the study of doping limits (r2SCAN+rVV10, against HSE06's band edges) run on 2H-germanium diiodide finished: p-type doping limit relative to the valence band maximum = 0.26 eV, n-type doping limit (E_CBM − E_F) = 1.54 eV, min(n-type doping limit below CBM, p-type doping limit above VBM) = 0.26 eV
r2SCAN run on Ca3Si2Se6 (space group C2/m) finished: shear modulus G = 19 GPa, Young modulus = 48 GPa